Calculated properties

Formula  Symmetry  Method  DFT energy gap change ΔE_g (initial phase → chalcopyrite) [eV]  Volume difference of the chalcopyrite polymorph relative to the original structure [%]
NaTiSe2  #166  the relaxation of a second structure type (r2SCAN)  0.13  36.9
KScO2  R-3m  the relaxation of a second structure type (r2SCAN)  0.20  29.5